[PBEsol] γ-PbCsI₃, (001) plane strained biaxially by +1%, remaining dimensions unchanged: lowest optical phonon at the zone centre (negative if imaginary) = 15.86 cm⁻¹
[HISS] Al₅IrTi (P4/mmm): lowest optical phonon at the zone centre (negative if imaginary) = 143.6 cm⁻¹